Calculated properties

Formula  Symmetry  Case  Theory  Remark  Result
AgPt9Mg2  P4/mmm  tin incorporated on the magnesium sublattice (Sn_Mg), 1 out of 8  hybrid DFT (HSE06)  -  N(E) within ~0.4 eV of E_F 0.620 states/eV per atom
GeSi5C2  P3m1  sulfur incorporated on the carbon sublattice (S_C) (next to 4 Si), 1 out of 8  DFT (PBEsol)  doubtful: the cell, or its vacuum, may be too small for this result  N(E) within ~0.4 eV of E_F 0.174 states/eV per atom
Ruddlesden-Popper SnBa2O4  -  rubidium incorporated on the barium sublattice (Rb_Ba), 1 out of 10  r²SCAN+D3(BJ)-ATM  -  M_tot per cell 1 μ_B; largest local spin magnetic moment μ_spin 0.118 μ_B
AgAlSeS  I212121  -  DFT (r2SCAN)  -  heat of formation -0.83 eV per atom
AgS2  Fmmm  copper incorporated on the silver sublattice (Cu_Ag), 1 out of 10  DFT (LDA)  -  N(E) within ~0.4 eV of E_F 0.163 states/eV per atom
BiIn7Au4  P-43m  -  AM05  -  N(E) within ~0.4 eV of E_F 0.341 states/eV per atom
Cd2RbCsP2  P-3m1  germanium incorporated on the phosphorus sublattice (Ge_P), 1 out of 8  hybrid DFT (HSE06)  doubtful  M_tot per cell 0.000 μ_B; largest local spin magnetic moment μ_spin 0.000 μ_B
Ga3InSb4  Pm  neutral missing antimony atom (v_Sb) (site 2 of 4), 32-atom cell, μ_i = μ_i(pure element)  PET-MAD-S 1.6+D3(BJ) (machine-learned potential)  -  E_form 2.69 eV